{"formula": "WRh4Pt4", "sg": "I4/mmm", "case": "(001) surface, 7.8 Å film", "xc": "GGA-PBEsol", "work function [eV]": 5.29}